| compound | symmetry | case | theory | remark | ω_max(Γ) [cm⁻¹] |
|---|---|---|---|---|---|
| Ca3NbN3 | Cmcm | - | r2SCAN | without LO-TO splitting | 775 |
| YNiGeSi | Cmcm | - | PET-OMat-S (machine-learned potential) | without LO-TO splitting | 353 |
| Mo2Ru3IrCo2 | Pmm2 | - | SevenNet-0 (machine-learned potential) | without LO-TO splitting | 199 |
| In3AlP2Sb2 | P3m1 | - | PET-OMAD-S (machine-learned potential) | without LO-TO splitting | 401 |
| TaZnAl2 | I-4m2 | - | HSE12s | without LO-TO splitting | 372 |
| FeCoSe3 | Cmc2_1 | - | SevenNet-l3i5 (machine-learned potential) | without LO-TO splitting | 306 |
| PtNi7Si8 | Cm | - | PET-OMat-S (machine-learned potential) | without LO-TO splitting | 419 |
| Ta3Ru3Ga2 | R3m | - | PET-MAD-S 1.6 (machine-learned potential) | without LO-TO splitting | 217 |
| Ni5CuAl4 | P4/mmm | - | MACE-MPA-0 (machine-learned potential) | without LO-TO splitting | 339 |
| TiRu3Al5 | Imm2 | - | SevenNet-l3i5 (machine-learned potential) | without LO-TO splitting | 348 |
| Li2RhGa | F-43m | +1.2% (001) biaxial strain | PBEsol | without LO-TO splitting | 439 |
| K2Ba2SbBi | P4mm | - | PBEsol | without LO-TO splitting | 114 |
| TiMo5NiPt | Pmm2 | - | EAM (force field) | without LO-TO splitting | 415 |
| BaPbAu2As2 | P-3m1 | - | PET-OMat-S (machine-learned potential) | without LO-TO splitting | 140 |
| Ag2Cu7 | P-31m | - | SevenNet-l3i5 (machine-learned potential) | without LO-TO splitting | 231 |
| Ti8Sn | I4/mmm | - | PET-MAD-S 1.6 (machine-learned potential) | without LO-TO splitting | 242 |
| C7H3F2N | P21/m | at 2 GPa | r2SCAN+D3(BJ) | without LO-TO splitting | 3269 |
| CaRuAs | P4/nmm | - | r2SCAN+D3(BJ) | without LO-TO splitting | 250 |
| Na2Hg2GeSn | P-6m2 | - | SevenNet-l3i5 (machine-learned potential) | doubtful: it relaxed to a cell whose proportions differ from the given one's by over 8%; without LO-TO splitting | 166 |
| Ga7As4Sb3 | R3 | - | PBEsol | without LO-TO splitting | 254 |
| Li2PbSn | F-43m | - | LDA | without LO-TO splitting | 221 |
| LiLuRhSb | F-43m | - | BLYP | without LO-TO splitting | 312 |
| Cu2HgSnSTe3 | Cm | - | PET-OMAD-S (machine-learned potential) | without LO-TO splitting | 288 |
| SnF4 | C2/c | - | r2SCAN+D3(BJ) | without LO-TO splitting | 546 |